Computed values

crystal & case & method & remark & log10 θ$_{eq}$ of the intact molecule at 250 °C, neglecting reactions \\
\hline
amorphous SiO$_2$ with 4.1 OH/nm² & bis(acetylacetonato)dicarbonylruthenium adsorbed on a full inhibitor layer of acetic acid (bound by AcOH + OH* → C2H3O2* + H2O; 3.4 per nm²), 1.45 nm² supercell, gas pressure 10 Pa & transition-state theory on ωB97M-V//r2SCAN+rVV10 & not checked against measurements; crowded by its periodic images; one patch of a glass that a learned potential made; the slab has a lower form; with estimated vibrations & -4.2 \\